Calculated properties

At the optB88-vdW//r²SCAN+rVV10 level, a full inhibitor layer of 1-hexene (bound by BuCHCH2 → C6H11* + ½ H2) on TiN(100) (clean surface) (1.78 nm² cell, 3.4 molecules per nm²) (remark: r2SCAN+rVV10 missed its lab check on layers' densities and losses; its electronic state is in doubt; the full layer is unfavourable at 200 °C and 100 Pa; this layer may not form) shows a mean reaction energy per molecule of -0.62 eV.

At the r²SCAN+rVV10 level, a full inhibitor layer of aniline (bound by aniline → C6H6N* + ½ H2) on distorted cubic TaN(100), bare (1.54 nm² cell, 3.9 molecules per nm²) (remark: this method missed its lab check on layers' densities and losses; its electronic state is in doubt) shows a mean reaction energy per molecule of -1.98 eV.